Calculated properties

| Compound | Symmetry | Case | measured | Theory | Remark | Surface energy [J/m²] |
|---|---|---|---|---|---|---|
| NaAlGe | P4/nmm, No. 129 | (100) surface plane, 10.5 Å thick layer | - | PBEsol | doubtful: it includes the strain energy of another functional's geometry | 0.6 |
| wurtzite CdTe | - | (10-10) surface plane, 7.9 Å thick layer | - | PBEsol | - | 0.2 |
| stishovite (SiO2) | P42/mnm | (001) surface, 4.0 Å film | SiO2 (phase not stated): mean surface energy 0.307 J/m² (silica) | LDA | - | 3.7 |
| ordered In0.25Ga0.75As | Cm, No. 8 | (010) surface plane, 6.1 Å thick layer | - | SevenNet-l3i5+D3(BJ) (machine-learned potential) | - | 0.7 |
| GaAl2As2P | Cm | (010) surface, 6.0 Å film | - | PET-MAD-S 1.6+D3(BJ) (machine-learned potential) | - | 1.0 |
| Al2CoCu | P4/mmm, No. 123 | (110) surface plane, 6.0 Å thick layer | - | PBE | doubtful: it includes the strain energy of another functional's geometry | 1.5 |
| Ga2NAs | Pmn21, No. 31 | (100) surface plane, 7.1 Å thick layer | - | PET-OMat-S (machine-learned potential) | - | 0.5 |
| ScGaO3 | R-3, No. 148 | (11-20) surface plane, 10.4 Å thick layer | - | PBE | - | 1.2 |
| NbN | I41md | (110) surface, 7.1 Å film | - | r2SCAN | - | 3.0 |
| FeCo | Cmmm | (010) surface, 4.0 Å film | - | EAM (force field) | - | 1.8 |
| In3Ga2AsSb4 | R3m, No. 160 | (11-20) surface plane, 6.8 Å thick layer | - | revPBE+D3(BJ) | doubtful: it includes the strain energy of another functional's geometry | 0.7 |
| TiTa | Cmmm, No. 65 | (010) surface plane, 4.6 Å thick layer | - | MACE-MPA-0 (machine-learned potential) | - | 1.8 |
| LiTi2O4 | Imm2 | (010) surface, 10.0 Å film | - | r2SCAN+D3(BJ) | doubtful: it includes the strain energy of another functional's geometry | 1.1 |
| ordered Zr0.5Ti0.5O2 | C2/m, No. 12 | (100) surface plane, 10.1 Å thick layer | - | rigid-ion Morse (force field) | - | 1.6 |
| SiC | Cm, No. 8 | (010) surface plane, 8.4 Å thick layer | SiC (hexagonal, P63mc): mean surface energy 3 J/m² | PBE | - | 1.2 |
| Ru2CoNi | Pmmm, No. 47 | (110) surface plane, 4.2 Å thick layer | - | SevenNet-l3i5 (machine-learned potential) | - | 2.0 |
| beta-GaAlO3 | C2/m | (001) surface, 22.4 Å film | - | PBEsol | doubtful: it includes the strain energy of another functional's geometry | 2.2 |
| ZrSb | P213, No. 198 | (001) surface plane, 5.6 Å thick layer | - | r2SCAN | doubtful: it includes the strain energy of another functional's geometry | 0.5 |
| rutile VO2 | - | (100) surface plane, 4.5 Å thick layer | - | RPBE | doubtful: it includes the strain energy of another functional's geometry | 0.4 |
| FeB-type ZrSi | - | (100) surface plane, 13.9 Å thick layer | - | PBE | doubtful: it includes the strain energy of another functional's geometry | 2.4 |
| PtTe | R-3m, No. 166 | (11-20) surface plane, 5.9 Å thick layer | - | WC | doubtful: it includes the strain energy of another functional's geometry | 1.1 |
| AuCu3-type YIn3 | Pm-3m, No. 221 | (111) surface plane, 5.3 Å thick layer | - | PBE | doubtful: it includes the strain energy of another functional's geometry | 0.7 |
| Fe3Ni2 | I4/mmm | (110) surface, 7.1 Å film | - | PBEsol | doubtful: it includes the strain energy of another functional's geometry | 2.7 |
| NaAsF6 | Fm-3m, No. 225 | (001) surface plane, 12.1 Å thick layer | - | LDA | doubtful: it includes the strain energy of another functional's geometry | 0.1 |